Calculated properties

HISS gives an O vacancy near the interface of amorphous HfO2 on monolayer WS2 (layer: amorphous HfO2, distance from interface 1: 4.2 Å, bonded atoms: 3 Hf) (remark: one site in one model; one charge is only metastable; a lower structure may be missing; the same calculation in HSE06 missed its lab check) an Et − EV (+2/+1, ML WS2) of 2.46 eV and an Et − EV (+2/0, ML WS2) of 2.46 eV.